First-principles data

face-centered cubic Ag
functional: r²SCAN, Reuss's bound at 300 K
bulk modulus: 93 GPa
lab value: bulk modulus = 100.7 GPa (300 K)